Calculated properties

* gas-phase dissociative ionization e⁻ + Si(OMe)3(StBu) → Si(OMe)3⁺ + StBu + 2 e⁻: B2GP-PLYP-D3(BJ)//ωB97X-D3(BJ) (remark: not checked against measurements) 0 K thermochemical limit for the reaction 10.01 eV
* the aqueous cleavage of the Si-O bond of Si(NH2)(OH)2-OSiH3 (a cluster model of silicon oxynitride) by acid hydrolysis with H3O⁺, 3 further explicit waters, etchant at 1 mol/L, an alternative to the lowest path found, associative path: LC-ωPBE-D3(BJ)/SMD//B3LYP-D4 (remark: this method missed its lab check) Gibbs free energy barrier at 25 °C (largest rise from the reactants or any preceding minimum) 38.4 kJ/mol
* amorphous mixed oxide of indium, gallium and zinc in the atomic proportions 3:2:1, Ga atom (bonded to 4 O at 1.81 to 1.88 Å) (the higher in coupling of 2 such), quenched sample no. 2, free of defects: r2SCAN with semicore states (remark: such values missed their lab check; a learned potential made the glass) ⁷¹Ga C_Q 30.5 MHz
* amorphous Si3N4 with 4.3 NH2 and 4.3 NH per nm², reaction EtOH → OEt* + H* (by O-H scission, opening one of the surface's Si-N bonds; EtOH = ethanol), 1.16 nm² cell, gas at 10 Pa: transition-state theory on HSE06-D3(BJ)//r2SCAN+rVV10 (remark: r2SCAN+rVV10 missed its lab check on sticking probabilities; its edge-sharing tetrahedra may be unusually reactive; one patch of a glass that a learned potential made; the slab has a lower form) activation energy for reaction out of the adsorbed state from the Arrhenius equation at 250 °C 1.33 eV, log k (base 10, k in s⁻¹) for the surface reaction from the adsorbed state at 250 °C -1.0, log10 of the rate constant of the reverse reaction in s⁻¹ at 250 °C -1.1, base-10 logarithm of the per-site forward rate in s⁻¹ at 250 °C, assuming no reverse reaction -5.6
* N_2O≡Si dangling bond near the Si(001)/Si2N2O interface, 3.5 Å into the amorphous Si2N2O from interface 1, total charge 0, reaction: Si-H + H2O → Si-OH + H2: RPBE (remark: one path at one site in one model; not checked against measurements) ΔE‡ (forward) 1.56 eV, Ea,rev 1.58 eV, ΔE_rxn -0.02 eV
* gas-phase ligand-exchange reaction SiH2Cl2 + BH3 → SiH3Cl + BH2Cl: transition-state theory with Eckart tunneling on CCSD(T)//ωB97X-D3(BJ) (remark: not checked against measurements) log₁₀[k∞(100 °C)/(cm³ molec⁻¹ s⁻¹)] -21.5, log₁₀[k∞(200 °C)/(cm³ molec⁻¹ s⁻¹)] -19.8, log₁₀[k∞(300 °C)/(cm³ molec⁻¹ s⁻¹)] -18.7, log₁₀[k∞(400 °C)/(cm³ molec⁻¹ s⁻¹)] -17.8
* amorphous Al2O3 with 7.2 OH per 100 Å² of surface, trimethylgallium adsorbed on a full inhibitor layer of (dimethylamino)trimethylsilane (bound by SiMe3(NMe2) + H* → SiC3H9* + C2H7N; 2.7 per nm²), 1.11 nm² surface unit cell, gas-phase pressure of 10 Pa: transition-state theory on rev-vdW-DF2//r2SCAN+rVV10 (remark: not checked against measurements; one patch of a glass that a learned potential made; the slab has a lower form; with estimated vibrations) log10 of the equilibrium fractional coverage of the molecular (non-dissociated) precursor state at 250 °C, ignoring its reactions -7.6
* Si-substituted GaAs (F-43m, Ga-site dopant fraction 6.25%, dopant concentration 1.4×10²¹ cm⁻³), neutral dopants on a regular lattice, r2SCAN cell of the dopant-free crystal, SOC off: HSE06 on r2SCAN geometries (remark: not checked against measurements) band velocity at the Fermi surface normalized to the undoped band's (corrected for the dopant array's band folding) 1, unfolded spectral weight at the Fermi level 91 %, Si band character at EF 7.3 %, projected weight of the undoped band on the atom to be replaced, at the Fermi surface 3.9 %